First-principles data

At the DFT-r2SCAN level, SrPdGeN (P4/nmm) shows a plasma energy (a) of 3.7 eV and a plasma energy (c) of 2.5 eV.

According to r²SCAN+rVV10, Sr3Si2As4 (C2/c) has a formation energy of -1.01 eV per atom.

According to r²SCAN+rVV10, BaYCuSe<sub>3</sub> (Cmcm) has a mean phonon frequency (Ba) of 84 cm-1, a mean phonon frequency (Y) of 144 cm-1, a mean phonon frequency (Cu) of 112 cm-1 and a mean phonon frequency (Se) of 141 cm-1.

At the r²SCAN+rVV10 and r²SCAN level, ε-indium monoselenide (P-6m2) (remark: signs depend on the cell's orientation) shows a piezoelectric stress coefficient (e22) of 0.00 C/m².

At the r²SCAN+U level, BaCr2(P2O7)2 (P-1) (at 300 K) shows a cubic forces at classical thermal displacements percent of harmonic of 12, a four phonon percent of heat carrying phonons scattering of 9 and a tunnelling percent of conductivity of 6.

According to DFT-r2SCAN, MgPtTeO<sub>6</sub> (P-31c) has a highest phonon frequency of 706 cm-1, a highest longitudinal phonon frequency at gamma of 706 cm-1, a mean phonon frequency of 412 cm-1, a Debye temperature of the mean phonon frequency of 791 K, a widest phonon gap of 109 cm-1 and a zero point energy of 76.7 meV/atom.

According to DFT-HSE06, the Mg 2p3/2 core level of rutile MgF2 (P42/mnm) has a binding energy from the valence band top of 45.86 eV.

At the r²SCAN+rVV10 level, Rb<sub>3</sub>Ce<sub>2</sub>YTe<sub>6</sub> (C2/m) (T = 300 K) shows a lattice thermal conductivity of 2.3 W/(m K), an isotopically pure lattice thermal conductivity of 2.3 W/(m K), a lattice thermal conductivity in 100 nm grains of 1.8 W/(m K), a lattice thermal diffusivity of 2.2 mm²/s, an isochoric heat capacity of 1.05 MJ/(m³ K) and a heat capacity weighted anharmonic linewidth percent of frequency of 1.4.